First-principles data

crystal	symmetry	system	method	computed VBM–CBM gap [eV]
CoFCl	P21/m	sheet, 2 layers	r²SCAN	1.53